DFT results

When substitutional Mg on the Sn site (Mg$_\text{Sn}$) in cassiterite (SnO$_{2}$) (charge +1, spin 3/2, about Cs symmetry) is calculated with PBEsol on HSE06 geometries (remark: a lower, rearranged state exists; the ground state is unsure; not a gapped ground state in this method), the net spin on all the Mg atoms is -0.01 electrons, the net spin on all the O atoms is 3.08 electrons and the net spin on all the Sn atoms is -0.07 electrons.
We ran HSE06 on an O self-interstitial (O$_\text{i}$) in MgO in Fm$\bar{3}$m (charge -1, spin 1/2, about D3d symmetry) (remark: this charge is never the stable one) and found that its net spin on all the Mg atoms is -0.01 electrons and its net spin on all the O atoms is 1.01 electrons.